crystal	case	method	remark	vacuum level at the polarization's positive face minus that at its negative face [eV]
a free-standing (011) film of 8 cation layers cut from polar orthorhombic (Pca21) Hf0.5Zr0.5O2	polar axis c, Hf and Zr in alternate planes, with 3 H2O taken up on each face per 37 Å² cell	r²SCAN+rVV10	not checked against measurements; sensitive to the arrangement of H	-2.30
unsupported 5-cation-layer (111) slab cleaved from ferroelectric o-HfO2 (Pca21)	polar axis c, in-plane lattice relaxed, with areas as cut, with 1 × (OH⁻ added on the positive face and H⁺ added on the negative face) per 45 Å² cell	r²SCAN on r²SCAN+rVV10 geometries	not checked against measurements; sensitive to the arrangement of H	0.04
unsupported 8-cation-layer (011) slab cleaved from ferroelectric o-ZrO2 (Pca21)	polar axis c, with 1 H2O taken up on each face and 1 × (H⁺ taken off on the positive face and H⁺ added on the negative face) per 38 Å² cell	r²SCAN+rVV10	not checked against measurements; sensitive to the arrangement of H	0.12